Computed values

Task: estimate the ωB97M-V//ωB97X-D3(BJ) result for the gas-phase addition reaction of RuOF4 with CH3OH giving Ru(CH3O)(OH)F4 (remark: not checked against measurements; spin-contaminated).
Answer: ΔH of reaction at 298 K -21.9 kJ mol⁻¹, Gibbs free energy of reaction at 100 °C and 1 bar 26.4 kJ mol⁻¹, Gibbs free energy of reaction at 200 °C and 1 bar 39.1 kJ mol⁻¹, Gibbs free energy of reaction at 300 °C and 1 bar 51.3 kJ mol⁻¹ and Gibbs free energy of reaction at 400 °C and 1 bar 63.3 kJ mol⁻¹

Q: What does r2SCAN-D4//PBE0-D3(BJ) give for the gas-phase reaction Ge(NEtMe)4 + NH3 → Ge(NH2)(NEtMe)3 + HNEtMe (remark: not checked against measurements)?
A: The enthalpy change of the reaction at 298 K is 6.8 kJ mol⁻¹.

Task: estimate the PW6B95-D3(BJ)//ωB97X-D3(BJ) result for the gas-phase reaction between TaCl5 and SiH3 yielding TaCl4 and SiH3Cl by abstraction (remark: the same calculation in ωB97M-V missed its lab check on transition metals' reaction enthalpies; strong spin-orbit coupling is left out).
Answer: ΔH of reaction at 298 K -100.5 kJ mol⁻¹

Q: What does CCSD(T)//PBE0-D3(BJ) give for the gas-phase reaction La(NHMe)3 → LaH(NHMe)2 + HN=CH2 (remark: not checked against measurements)?
A: The enthalpy change of the reaction at 298 K is 199.1 kJ mol⁻¹.

Task: estimate the ωB97M(2)//PBE0-D3(BJ) result for the gas-phase reaction CoCp(CO)2 + NH3 → Co(NH2)(CO)2 + CpH (remark: not checked against measurements; far from the other functionals; a ground state's spin is unsure).
Answer: enthalpy change of the reaction at 298 K 363.2 kJ mol⁻¹

Q: What does RPBE//PBE0-D3(BJ) give for the gas-phase reaction Al(C2H5)2(acac) → Al(C2H5)(acac) + C2H5 (acac: acetylacetonate) (remark: not checked against measurements)?
A: The molar reaction enthalpy at 298 K is 263.7 kJ mol⁻¹.

Task: estimate the CCSD(T)//PBE0-D3(BJ) result for the gas-phase reaction Al(C2H5)2(acac) → Al(CH3C(O)CHC(CH2)O)(C2H5) + C2H6 (acac: acetylacetonate) (remark: not checked against measurements).
Answer: molar reaction enthalpy at 298 K 79.2 kJ mol⁻¹

Task: estimate the CCSD(T)//PBE0-D3(BJ) result for the gas-phase reaction Te(OiPr)2 + NH3 → Te(NH2)(OiPr) + iPrOH (remark: not checked against measurements).
Answer: enthalpy change of the reaction at 298 K 14.5 kJ mol⁻¹

Q: What does optB88-vdW//PBE0-D3(BJ) give for the gas-phase reaction CH3CH2CH2N(CH3)CH3 → CH3N(CH2)CH3 + C2H5 (remark: not checked against measurements)?
A: The molar reaction enthalpy at 298 K is 308.6 kJ mol⁻¹.

Task: estimate the ωB97M-V//ωB97X-D3(BJ) result for the gas-phase reaction HfI4 + SiH3OSiOSiH3 → Hf(SiI(OSiH3)2)I3 (second reactant: a molecular model of a twofold Si, which is a silylene; surface modeled: silica) (remark: not checked against measurements; the new group bends back onto the metal, which a surface may not allow; the bond is only partly broken in the product).
Answer: ΔH of reaction at 298 K -58.2 kJ mol⁻¹, Gibbs free energy of reaction at 100 °C and 1 bar 11.2 kJ mol⁻¹, Gibbs free energy of reaction at 200 °C and 1 bar 30.6 kJ mol⁻¹, Gibbs free energy of reaction at 300 °C and 1 bar 49.9 kJ mol⁻¹ and Gibbs free energy of reaction at 400 °C and 1 bar 69.2 kJ mol⁻¹

Q: What does ωB97M-V//ωB97X-D3(BJ) give for the ligand-exchange pathway from Nb(CH3)3Cl2 + AlH3 to NbH(CH3)2Cl2 + AlH2(CH3) in the gas phase (remark: not checked against measurements)?
A: The ΔH of reaction at 298 K is -13.6 kJ mol⁻¹, the Gibbs free energy of reaction at 100 °C and 1 bar is -25.8 kJ mol⁻¹, the Gibbs free energy of reaction at 200 °C and 1 bar is -29.2 kJ mol⁻¹, the Gibbs free energy of reaction at 300 °C and 1 bar is -32.5 kJ mol⁻¹ and the Gibbs free energy of reaction at 400 °C and 1 bar is -35.8 kJ mol⁻¹.

Task: estimate the r2SCAN-D4//PBE0-D3(BJ) result for the gas-phase reaction WI6 + NH3 → WI5(NH2) + HI (remark: not checked against measurements).
Answer: enthalpy change of the reaction at 298 K 9.2 kJ mol⁻¹